We ran GGA-PBE on NbW3S8 [Pmm2] (-2.4% uniaxial strain along [001]) and found that its N(E) within ~0.4 eV of EF is 0.232 states/eV per atom.
When TaNbC [P3m1] (P3m1 order with 50% unlike pairs) is calculated with MS2, the N(E) within ~0.4 eV of EF is 0.321 states/eV per atom.
When ZrWSn2Se4S4 [C2/m] is calculated with WC (remark: doubtful: the average over energy may be far from the value at the Fermi level itself, and can even change the other way), the N(E) within ~0.4 eV of EF is 0.432 states/eV per atom.
We ran r2SCAN+rVV10 on GeInGa3Te7 [P3m1] and found that its N(E) within ~0.4 eV of EF is 0.351 states/eV per atom.
We ran r2SCAN meta-GGA on Sc3C2F [P-3m1] (P3m1 order with 17% unlike pairs) and found that its N(E) within ~0.4 eV of EF is 0.474 states/eV per atom and its relative energy vs. the P-3m1 ordering with 33% heteroatomic pairs is 345.2 meV/atom.
We ran GGA-PBEsol on TaNb3V2N6 [P3m1] (+1.5% biaxial strain in the (0001) plane, other dimensions held) and found that its N(E) within ~0.4 eV of EF is 0.190 states/eV per atom.
When SnCoO2 [Pmmm] is calculated with GGA-PBE (remark: doubtful), the N(E) within ~0.4 eV of EF is 0.662 states/eV per atom.
When Ta3CN2 [Imm2] (Imm2 order with 33% unlike pairs) is calculated with GGA-PBEsol, the N(E) within ~0.4 eV of EF is 0.401 states/eV per atom and the relative energy vs. the Imm2 ordering with 50% heteroatomic pairs is 0.992 meV/atom.
When TaNbVN3 [Pm] (-1.2% biaxial strain in the (100) plane) is calculated with r2SCAN meta-GGA, the N(E) within ~0.4 eV of EF is 0.115 states/eV per atom, the elastic strain energy is 7.552 meV/atom and the average in-plane stress (σxx + σyy)/2 (tensile > 0) is -9.742 GPa.
We ran GFN1-xTB (tight binding) on NbW3S4Se4 [Pm] and found that its N(E) within ~0.4 eV of EF is 0.330 states/eV per atom, its isotropic shear modulus μ (Hill approximation) is 30.35 GPa, its polycrystalline Young's modulus (Hill) is 77.25 GPa and its VRH Poisson's ratio is 0.273.
When Si2CGe [P3m1] (-0.75% uniaxial strain along [0001]) is calculated with DFT-LDA, the N(E) within ~0.4 eV of EF is 0.173 states/eV per atom.
When Ta5TiC6 [C2/m] is calculated with r2SCAN meta-GGA, the N(E) within ~0.4 eV of EF is 0.302 states/eV per atom.